NaAgInGaTe4 (I-4)
functional: DFT (PBEsol)
volume: 33.2 Å³ per atom

TiTa2NbC4 (P4/mmm), (110) surface plane, 8.8 Å thick film
functional: r²SCAN+SOC
density of states within about 0.2 eV of the Fermi level: 0.270 states/eV per atom

BaNiF4 (Cmc21)
functional: HSE06 hybrid DFT
net moment: 0.33 μB per atom

Ca3Sb2S4Te2 (R-3m), P_S center (next to 3 Ca and 3 Sb), 1/16 substitution
functional: r²SCAN+D4
substitution energy: 2.13 eV